Within r²SCAN+rVV10, the reaction Ru(tmm)(CO)3 → Ru(tmm)(CO)2* + CO (Ru(tmm)(CO)3 = tricarbonyl(trimethylenemethane)ruthenium) at a full inhibitor layer of butylphosphonic acid (bound by BuPO3H2 + OH* → PC4H10O3* + H2O; 3.4 per nm²) on amorphous SiO<sub>2</sub> film surface with an areal OH density of 4.1/nm² (A = 1.45 nm² per cell) (remark: not checked against measurements; from a constrained structure, not a true saddle; one patch of a glass that a learned potential made; the slab has a lower form) is found to have an apparent activation energy relative to the separated reactants of 3.02 eV, a reaction barrier from the adsorbed state of 3.79 eV and a ΔE<sub>TS</sub> = E<sub>TS</sub>(with inhibitor) − E<sub>TS</sub>(without inhibitor), best site on each surface of 1.99 eV.

Within HSE06-D3(BJ)//r²SCAN+rVV10, the reaction N-H* + HfCl4 → N-HfCl3* + HCl at a full inhibitor layer of pivalic acid (bound by tBuCOOH + NH2* → C5H9O2* + NH3; 3.4 per nm²), less one molecule per cell, on NH<sub>2</sub>/NH-terminated amorphous Si<sub>3</sub>N<sub>4</sub> (4.3 NH<sub>2</sub>/nm², 4.3 NH/nm²) (A = 1.16 nm² per cell) (remark: not checked against measurements; from a constrained structure, not a true saddle; its edge-sharing tetrahedra may be unusually reactive; one patch of a glass that a learned potential made; the slab has a lower form; the true top may be higher) is found to have an apparent activation energy relative to the separated reactants of 0.31 eV, a reaction barrier from the adsorbed state of 1.78 eV and a ΔE<sub>TS</sub> = E<sub>TS</sub>(with inhibitor) − E<sub>TS</sub>(without inhibitor), best site on each surface of 1.80 eV.

The reaction Hf(MeCp)2Me2 → Hf(MeCp)2Me* + Me* (Hf(MeCp)2Me2 = dimethylbis(methylcyclopentadienyl)hafnium) on amorphous HfO2 with 6.7 OH per nm² (1.19 nm² cell) was studied in HSE06-D3(BJ)//r²SCAN+rVV10 (remark: r2SCAN+rVV10 missed its lab check on barriers; a lower path may exist; one patch of a glass that a learned potential made; other bonds change too), where its apparent activation energy relative to the separated reactants equals -0.15 eV.

The reaction RuO4 → RuO3* + O* at a full inhibitor layer of butanal (bound by butanal → C4H7O* + ½ H2; 5.6 per nm²) on bare TiN(100) (1.78 nm² cell) was studied in r²SCAN+rVV10 (remark: not checked against measurements; a higher saddle may lie on the way; from a constrained structure, not a true saddle; its electronic state is in doubt; the inhibitors move aside, over an unknown barrier; the top may be a constrained point on the way into the layer), where its apparent activation energy relative to the separated reactants equals -0.29 eV and its ΔE<sub>TS</sub> = E<sub>TS</sub>(with inhibitor) − E<sub>TS</sub>(without inhibitor), best site on each surface equals 6.69 eV.

The reaction acetone → C3H5O* + H* (by C-H scission) on clean W(110) (A = 1.13 nm² per cell) was studied in optB88-vdW//r²SCAN+rVV10 (remark: r2SCAN+rVV10 missed its lab check on barriers), where its apparent activation energy relative to the separated reactants equals -1.35 eV.

The reaction HfCl4 → HfCl2* + Cl* + Cl* (in which further bonds part too) on bare Ta(110) (1.23 nm² cell) was studied in rev-vdW-DF2//r²SCAN+rVV10 (remark: r2SCAN+rVV10 missed its lab check on barriers; a higher saddle may lie on the way), where its apparent activation energy relative to the separated reactants equals -2.83 eV and its greatest barrier out of a local minimum on the reaction path equals 0.04 eV.

Within HSE06-D3(BJ)//r²SCAN+rVV10, the reaction [C4H8O]H* + MoO2Cl2 → [C4H8O]MoO2Cl* + HCl at a full inhibitor layer of butanal (bound by butanal + H* → C4H9O*; 3.0 per nm²) on hydroxylated monoclinic ZrO2(-111), with 4.5 bridging OH per nm² (1.33 nm² cell) (remark: not checked against measurements) is found to have an apparent activation energy relative to the separated reactants of -1.10 eV, a reaction barrier from the adsorbed state of 0.34 eV, a reaction energy to the adsorbed products, relative to the separated reactants of -1.78 eV and a reaction energy including product desorption, relative to the separated reactants of -1.40 eV.

Within optB88-vdW//r²SCAN+rVV10, the reaction HfCp(NMe2)3 → C11H22HfN3* + H* (by C-H scission; HfCp(NMe2)3 = (cyclopentadienyl)tris(dimethylamido)hafnium) at a full inhibitor layer of diethyl sulfide (bound by Et2S → C2H5S* + C2H5*; 2.5 per nm²) on clean Ru(0001) (A = 1.57 nm² per cell) (remark: not checked against measurements; an unconfirmed saddle; the inhibitors move aside, over an unknown barrier) is found to have an apparent activation energy relative to the separated reactants of 0.16 eV, a reaction barrier from the adsorbed state of 1.26 eV and a ΔE<sub>TS</sub> = E<sub>TS</sub>(with inhibitor) − E<sub>TS</sub>(without inhibitor), best site on each surface of 2.33 eV.

Within r²SCAN+rVV10, the reaction O-H* + SiMe3(NMe2) → O-SiMe3* + HNMe2 (first ligand exchange) on hydroxylated wurtzite ZnO(0001), OH_br density = 5.6 nm⁻² (br = bridging) (A = 1.08 nm² per surface cell) (remark: this method missed its lab check on barriers; a higher saddle may lie on the way; the polar slab has an unscreened field) is found to have a TS energy vs. separated reactants of 0.05 eV and a reverse reaction barrier relative to the adsorbed product state of 1.51 eV.

The reaction [C6H4N3]* + MoO2Cl2 → Cl* + [C6H4N3]MoO2Cl at a full inhibitor layer of benzotriazole (bound by benzotriazole + OH* → C6H4N3* + H2O; 3.6 per nm²) on amorphous Al<sub>2</sub>O<sub>3</sub> film surface with an areal OH density of 7.2/nm² (A = 1.11 nm² per cell) was studied in optB88-vdW//r²SCAN+rVV10 (remark: not checked against measurements; from a constrained structure, not a true saddle; one patch of a glass that a learned potential made; the slab has a lower form; the top may be a constrained point on the way into the layer), where its apparent activation energy relative to the separated reactants equals 1.47 eV and its reaction barrier from the adsorbed state equals 2.07 eV.

The reaction [C4H9S]* + Mo(C6H6)2 → [C4H9S]Mo(C6H6)* + C6H6 at a full inhibitor layer of butanethiol (bound by BuSH → C4H9S* + ½ H2; 5.9 per nm²) on bare Mo(110) (1.54 nm² cell) was studied in r²SCAN+rVV10 (remark: not checked against measurements; a structure isn't fully relaxed; from a constrained structure, not a true saddle), where its apparent activation energy relative to the separated reactants equals 6.49 eV and its reaction barrier from the adsorbed state equals 6.86 eV.

Within optB88-vdW//r²SCAN+rVV10, the reaction MoCl5 → MoCl4* + Cl* on native copper oxide modeled as Cu<sub>2</sub>O(100) with 5.6 bridging OH nm⁻² (A = 1.43 nm² per cell) (remark: r2SCAN+rVV10 missed its lab check on barriers; a lower path may exist; a spin crossing wasn't calculated) is found to have an apparent activation energy relative to the separated reactants of -1.65 eV.